Rb2Sn2AsBi in P3m1, trigonal (on the lattice of Rb2Sn2SbBi) was studied in SevenNet-l3i5 (machine-learned potential), where its bulk modulus equals 9 GPa.
Within DFT (PBEsol), PdNiFe2 in P4/mmm, tetragonal is found to have a bulk modulus of 203 GPa.
LiSiNO in Pmmn, orthorhombic was studied in DFT (PBEsol), where its bulk modulus equals 174 GPa.
Within PET-OMAD-S (machine-learned potential), Ti3Si4Ge2 in C2, monoclinic is found to have a bulk modulus of 131 GPa.